First-principles data

According to r2SCAN meta-GGA, the (001) surface of Sr3CuPtO6 (C2/c) (ending in half a plane of O over half a plane of Pt, O, half a plane of O and Sr) has a filled surface states above valence top of 0.25 eV, an empty surface states below conduction bottom of 0.72 eV and a tensile surface stress averaged over directions of -0.4 N/m.
According to r2SCAN meta-GGA, the (10-110) surface of Ba2CaB6O12 (R-3c) (ending in O over O and O) has a filled surface states above valence top of 0.87 eV and a tensile surface stress averaged over directions of 0.1 N/m.
According to r²SCAN+U, a (101̄1)-oriented surface of trigonal Mn₂TiO₆ (P3̄1m) (terminated by O over O and Mn) has a filled surface states above valence top of 0.25 eV, an empty surface states below conduction bottom of 0.12 eV and a tensile surface stress averaged over directions of 1.0 N/m.
At the r2SCAN meta-GGA level, the (100) surface of Sr2Fe3O3Se2 (Pbam) (ending in O over Fe and SrSe) shows a filled surface states above valence top of 0.14 eV and a tensile surface stress averaged over directions of 1.1 N/m.
According to r2SCAN meta-GGA, a (213̄4)-oriented surface of rhombohedral La₆WO₁₂ (R3̄) (terminated by 2 O over La₆WO₈) has a filled surface states above valence top of 0.54 eV and a tensile surface stress averaged over directions of 0.2 N/m.
At the r2SCAN meta-GGA level, a (010)-oriented surface of monoclinic LaYO₂(O₂) (Cm) (terminated by LaYO2(O2) over LaYO2(O2)) shows a filled surface states above valence top of 0.64 eV, an empty surface states below conduction bottom of 0.19 eV and a tensile surface stress averaged over directions of 1.3 N/m.
According to r2SCAN meta-GGA, a (112̄0)-oriented surface of hexagonal La₃WO₆(BO₃) (P6₃) (terminated by La over La and 2 O) has a filled surface states above valence top of 0.12 eV and a tensile surface stress averaged over directions of 0.3 N/m.
At the r2SCAN meta-GGA level, a (010)-oriented surface of orthorhombic ZnAlON (Pmc2₁) (terminated by Zn over N) shows a filled surface states above valence top of 0.43 eV, an empty surface states below conduction bottom of 0.27 eV and a tensile surface stress averaged over directions of -0.7 N/m.
According to r2SCAN meta-GGA, a (100)-oriented surface of cubic Li₃NbO₄ (lithium orthoniobate) (I4̄3m) (terminated by Li₃O₃ over NbO) has a filled surface states above valence top of 0.41 eV and a tensile surface stress averaged over directions of 1.9 N/m.
At the r²SCAN+rVV10 level, a (001)-oriented surface of monoclinic C₈H₁₂Cu₂O₈P₂ (P2₁/c) (terminated by H (out of H₂P) over H (out of HO), HO, half a layer of C, O (out of HO), HP (out of H₂P) and CH) shows a filled surface states above valence top of 0.33 eV, an empty surface states below conduction bottom of 0.33 eV and a tensile surface stress averaged over directions of 0.3 N/m.
According to r2SCAN meta-GGA, the (110) surface of SrSi6N8 (Imm2) (ending in half a plane of Sr over N) has a filled surface states above valence top of 0.18 eV, an empty surface states below conduction bottom of 0.63 eV and a tensile surface stress averaged over directions of -1.0 N/m.
At the r²SCAN+rVV10 level, a (101)-oriented surface of orthorhombic RbBaTaS₄ (Pnma) (terminated by 2 S over Rb) shows a filled surface states above valence top of 0.23 eV, an empty surface states below conduction bottom of 0.20 eV and a tensile surface stress averaged over directions of 0.4 N/m.
According to r2SCAN meta-GGA, a (112̄0)-oriented surface of rhombohedral NaSr₃SbO₆ (R3̄c) (terminated by 2 Sr over 2 O) has a filled surface states above valence top of 0.17 eV, an empty surface states below conduction bottom of 0.57 eV and a tensile surface stress averaged over directions of 0.7 N/m.
According to r²SCAN+U, a (001)-oriented surface of monoclinic Ni₃Mo₂O₈(TeO₃) (C2/m) (terminated by 2 O over O) has a filled surface states above valence top of 0.32 eV and a tensile surface stress averaged over directions of 0.6 N/m.
According to r2SCAN meta-GGA, a (011)-oriented surface of orthorhombic Sr₅Zr₃F₂₂ (P2₁2₁2) (terminated by F over 2 F, F and F) has a filled surface states above valence top of 0.27 eV and a tensile surface stress averaged over directions of 1.3 N/m.
At the r2SCAN meta-GGA level, a (101̄)-oriented surface of monoclinic Cs₂RbFe(CN)₆ (P2₁/c) (terminated by N over C, N and N) shows a filled surface states above valence top of 0.45 eV and a tensile surface stress averaged over directions of -0.2 N/m.